[DFT (PBE)] Cl4 I2 Li3 Na3(110) slab in P2/m, No. 10, 3.5 Å thick film: E_vac − E_VBM = 6.1 eV
[HSE06@PBE] SiGe in Pmma, (100) surface, 4.0 Å film, hydrogen-capped: E_vac − E_VBM = 5.4 eV
[PBE+D3(BJ)] GaAlSb2 in R3m, (11-20) surface, 8.8 Å film: E_vac − E_VBM = 4.6 eV
[HSE06@PBE] layered hexagonal aluminum nitride(0001) slab in P63/mmc, No. 194, 12.6 Å thick film: E_vac − E_VBM = 6.2 eV; vs experimental value: AlN (P63mc): ionisation energy 9.5 eV (air-exposed epitaxial film, unchanged after sputter and anneal, synchrotron ARUPS)